Calculated properties

- Mo₂Re₂S₅Se₃ (Pm): vdW-DF2 computed band gap E_g 0.0 eV